Computed values

* copper selenophosphate (010) (Pmn2$_{1}$)/ceria(111) (Fm$\bar{3}$m) interface: r2SCAN+rVV10 with HSE06 band edges valence band offset (Cu$_{3}$PSe$_{4}$ relative to CeO$_{2}$) 2.30 eV, conduction band offset (Cu$_{3}$PSe$_{4}$ relative to CeO$_{2}$) -0.108 eV
* titanium dioxide (112) (I4$_{1}$/amd)/Lu$_{2}$WO$_{6}$(100) (P2/c) interface, fit 2: r2SCAN+rVV10 with HSE06 band edges valence band offset (TiO$_{2}$ relative to Lu$_{2}$WO$_{6}$) -0.0605 eV, conduction band offset (TiO$_{2}$ relative to Lu$_{2}$WO$_{6}$) -1.21 eV
* barium titanate (100) (P4mm)/zinc aluminate (100) (Fd$\bar{3}$m) interface: r2SCAN+rVV10 with HSE06 band edges valence band offset (BaTiO$_{3}$ relative to ZnAl$_{2}$O$_{4}$) 2.11 eV, conduction band offset (BaTiO$_{3}$ relative to ZnAl$_{2}$O$_{4}$) -0.644 eV
* zinc selenide (100) (F$\bar{4}$3m)/ruthenium disulfide (100) (Pa$\bar{3}$) interface: r2SCAN+rVV10 with HSE06 band edges valence band offset (ZnSe relative to RuS$_{2}$) -0.106 eV, conduction band offset (ZnSe relative to RuS$_{2}$) 0.486 eV